Computed values

Compound; Space group; System; Method; Remark; net spin moment [μB per atom]
Ba6Mg15Mn8; Fm-3m; -; PBE; -; 1.05
Sr2LaRuO6; P-1; on the lattice of Ba2LaRuO6; PBEsol; -; 0.30
CoNi5PdPt; P4/mmm; -0.5% strain applied along the [110] axis; r²SCAN; -; 0.77
cubic perovskite BaO3V; -; -; SCAN; -; 0.20
Ag3CrTe4; P-42m; -; r²SCAN; -; 0.17
Al5Fe3; Cmmm; -; r²SCAN; -; 0.60
Eu2H6Zn; P-3m1; -; LDA+U; -; 1.55
Co2Fe5Mn; Pmmm; -; vdW-DF2; -; 2.17
HgMn4O5; I4/m; antiferromagnetic order between adjacent (001) planes; PBEsol+SOC; -; 0.00
Mo3S8V; P-6m2; -; rev-vdW-DF2; -; 0.06
BaO6RhSb; P-31c; cell parameters taken from BaRhBiO6; vdW-DF-C09; -; 0.22
Al10TiW; P312; +0.5% (0001) biaxial strain; SCAN+rVV10; doubtful; 0.11
MoMnIrGe; F-43m; -; LDA; -; 0.54
ErO8Tl3V2; P-3m1; -; r²SCAN; -; 0.21
CsGdSeS; P2/m; -; PBEsol; -; 1.75
GaNiPdRh; F-43m; -; WC; -; 0.19